Calculated properties

According to rev-vdW-DF2, the AlH2(N(CH3)3) adsorbate on W(110) (remark: some starts fell apart, so it may be short-lived) has a d(Al_ads–W_surf), shortest of 2.59 Å, a d(H_ads–W_surf), shortest of 1.85 Å, an Al-N bond length of the adsorbed species of 2.00 Å, a C-N bond length of the adsorbed species of 1.49 Å and a longest intra-adsorbate Al-H bond length of 1.84 Å.